First-principles data

chalcopyrite As2BeSn by r2SCANh → magnetization M 0.00 μB/atom
Ba2GeN [P21/c, No. 14] by r2SCAN+rVV10 → magnetization M 0.00 μB/atom
Cu2BeSnTe4 [I-4] by r2SCAN+rVV10 → magnetization M 0.00 μB/atom
S12Ta7 [P-31m, No. 162] by r2SCAN+rVV10 (remark: the magnetic order is undecided) → magnetization M 0.00 μB/atom
ScZr3Sb2 [I4mm] by DFT-r2SCAN → magnetization M 0.00 μB/atom
Er2Ge7Ni12 [P-6, No. 174] by DFT-r2SCAN (remark: 4f moments left out) → magnetization M 0.00 μB/atom
Ag16F56Ga8GeMg7 [C2/m, No. 12] by DFT-r2SCAN → magnetization M 0.00 μB/atom
Ta3S4 [P63/m] by DFT-r2SCAN → magnetization M 0.00 μB/atom
BeN2Sr2 [I4/mmm, No. 139] by DFT-r2SCAN → magnetization M 0.00 μB/atom
Sb8Te9 [R-3m, No. 166] by r2SCAN+D4 → magnetization M 0.00 μB/atom
Pt15Se16V [Fmm2, No. 42] by DFT-r2SCAN (remark: the magnetic order is undecided) → magnetization M 0.09 μB/atom
PmNiGa3 [I4mm] by DFT-r2SCAN (remark: 4f moments left out) → magnetization M 0.00 μB/atom